DFT results

[r2SCAN with independent particles and HSE06's gap, at long wavelengths] Y23AgAl8O48 (Pm), gap: HSE06, wavelength: 589, thickness: 500: long-wave refractive index by independent particles = 1.89, long-wave birefringence by independent particles = 0.067